DFT results

YLu2F3Br6 (C2/m), +0.5% uniaxial strain along [001] by HSE06+D3(BJ) → lowest Γ-point phonon frequency excluding acoustic modes (imaginary reported as negative) 40.45 1/cm
ordered CaS0.5Te0.5 (#123) by DFT-HSE06 → lowest Γ-point phonon frequency excluding acoustic modes (imaginary reported as negative) 65.16 1/cm